Computed values

Crystal & Case & Method & Remark & Germanium-73 quadrupole coupling constant (QCC) [MHz] \\
\hline
rutile GeO2 & germanium-site mercury (HgGe), charge -1, spin 1/2, about D2h symmetry, nucleus: Ge with 6 O at 1.86 to 1.91 Å, 5.77 Å from the atom with the most spin, mean of 2 alike & DD-PBE0 on HSE06 geometries & the sign means little, as η is near 1 & -20.1 \\